When a (110)-oriented surface of Zr-Zn-Al compound Zr$_{4}$Zn$_{3}$Al (P4/mmm, no. 123) (film 8.6 angstroms in thickness) is calculated with SevenNet-l3i5 (machine-learned potential), the surface energy is 1.19 J/m2.

We ran r²SCAN on a (001)-oriented surface of Pd$_{2}$InSb (palladium indium antimonide) (P2$_{1}$/c, no. 14) (film 6.1 angstroms in thickness) and found that its computed band gap is 0.00 eV.

When Mg2SbAsTe4Br2 (Cm) is calculated with MACE-MPA-0 (machine-learned potential), the formation energy is -0.65 eV/atom.

We ran optB88-vdW on Re substituting for Mo in MoNi5 (F-43m) (1 in 4) (remark: doubtful: it includes the strain energy of another functional's geometry) and found that its substitution energy is 0.85 eV.